sinoite (Si2N2O), aluminum at the silicon position (Al_{Si}), charge +1, spin 1, about C1 symmetry, nucleus: N with 2 Si at 1.69 to 1.71 Å and 1 Al at 1.79 Å, 2.9 Å from the atom with the most spin by r²SCAN on HSE06 geometries (remark: in a test radical the isotropic part was over 25% off the all-electron value) -> isotropic part of the nitrogen-14 hyperfine tensor 4.29 MHz, dipolar hyperfine coupling T of ¹⁴N (A∥ = A_iso + 2T) 2.28 MHz